Calculated properties

Within an optimally tuned hybrid (PBE-based, with a spin-orbit correction), Cs(H2S)(SeH) (Cm) is found to have a calculated excess of the least direct gap over the band gap, by the optimally tuned hybrid of 0.04 eV.
K6PdPt(HSO3)2(SO3)2Cl4 (P1) was studied in an optimally tuned hybrid (PBE-based, with a spin-orbit correction), where its calculated excess of the least direct gap over the band gap, by the optimally tuned hybrid equals 0.02 eV.
cubic antiperovskite Na3OCl was studied in an optimally tuned hybrid (PBE-based), where its calculated excess of the least direct gap over the band gap, by the optimally tuned hybrid equals 0.00 eV, its tuned share of exact exchange at short range equals 31.8 % and its spread of the Wannier function that it's tuned on equals 1.54 Å².
Within an optimally tuned hybrid (PBE-based, with a spin-orbit correction), W3TeS5 (Pm) is found to have a calculated excess of the least direct gap over the band gap, by the optimally tuned hybrid of 0.31 eV.
delafossite CuAlO2 (R-3m) was studied in an optimally tuned hybrid (PBE-based, with a spin-orbit correction), where its calculated excess of the least direct gap over the band gap, by the optimally tuned hybrid equals 0.46 eV.
Lu2MgHfN4 (lutetium magnesium hafnium nitride) (I4/mmm) was studied in an optimally tuned hybrid (PBE-based, with a spin-orbit correction), where its calculated excess of the least direct gap over the band gap, by the optimally tuned hybrid equals 0.00 eV.
Within an optimally tuned hybrid (PBE-based, with a spin-orbit correction), Na2NbSbO6 (P2_1/c) is found to have a calculated excess of the least direct gap over the band gap, by the optimally tuned hybrid of 0.02 eV.
Na2AgSb (sodium silver antimonide) (Cmcm) was studied in an optimally tuned hybrid (PBE-based, with a spin-orbit correction), where its calculated excess of the least direct gap over the band gap, by the optimally tuned hybrid equals 0.06 eV.
Within an optimally tuned hybrid (PBE-based, with a spin-orbit correction), TiSn2O6 (titanium tin oxide) (P4_2/mnm) is found to have a calculated excess of the least direct gap over the band gap, by the optimally tuned hybrid of 0.00 eV.
Within an optimally tuned hybrid (PBE-based, with a spin-orbit correction), Ga2GeO5 (C2/c) is found to have a calculated excess of the least direct gap over the band gap, by the optimally tuned hybrid of 0.05 eV.
CuAl2PN4 (Pnma) was studied in an optimally tuned hybrid (PBE-based, with a spin-orbit correction), where its calculated excess of the least direct gap over the band gap, by the optimally tuned hybrid equals 0.54 eV.
Within an optimally tuned hybrid (PBE-based, with a spin-orbit correction), YAgF4 (yttrium silver fluoride) (P3) is found to have a calculated excess of the least direct gap over the band gap, by the optimally tuned hybrid of 0.03 eV.